formula	symmetry	case	method	computed minimum direct band gap [eV]
ordered Sn0.5Ge0.5O2 (001) surface	C2/m, no. 12	7.4-Å-thick slab	r2SCAN+D3(BJ)	3.204
SrGeV2O8	C2/m	(110) surface, 9.2 Å film	r²SCAN	2.942
Pb3S2Se	C2/c, no. 15	-	HSE	0.861
thallium(I) fluoride	-	thin (010)-oriented layer, thickness ≈ 9 Å, K substituted for the outermost Tl	HSEsol	4.559